Calculated properties

According to HSE, Ga6Sn2GeSe9 [P31m] has a theoretical band gap with spin-orbit coupling of 1.41 eV. According to r2SCAN's bands with HSE06's correction to the gap (with spin-orbit coupling), ZnCd2MgSb4 [P21] (temperature: 600, carriers: electrons, doping: 19) has a theoretical band gap with spin-orbit coupling of 0.64 eV.